Computed values

C_Si near the 4H-SiC(1-100)/SiO2 interface, 0.3 Å into the amorphous SiO2 from interface 1, at a site bonded to 1 C + 3 O
functional: HSE06
remark: one site in one model; this method missed its lab check
isotropic C-13 hyperfine coupling of the atom with the most spin (charge state +1): 76.7 MHz